Calculations on Cl on the S site (Cl_S) (site 2 of 5) in a sheet of zirconium tin sulfide (ZrSn4S10) (on 1 of 20 sublattice sites) with r²SCAN yield a lattice parameter along the a axis of 3.669 angstrom, a length of lattice vector b of 16.23 angstrom, a thickness d from the bottommost to the topmost atom of 3.103 angstrom, a mean distance between the dopant and its 3 nearest neighbours of 2.783 angstrom and a ΔA_atom/A_atom of 0.912 %. With HSE, we obtain for cesium thallium antimonide (Cs2TlSb) (Imm2, orthorhombic) a volume per atom of 46.6 Å^3/atom.